At the optB88-vdW level, hexagonal ordered TiSi0.5Ge0.5 [P-6m2] (-1.6% equibiaxial strain in (0001)) (remark: doubtful) shows a density of states within about 0.2 eV of the Fermi energy of 0.462 states/eV per atom. At the DFT-PBEsol level, rhombohedral ordered Ge0.5Sn2.5C [R3m] shows a density of states within about 0.2 eV of the Fermi energy of 0.328 states/eV per atom.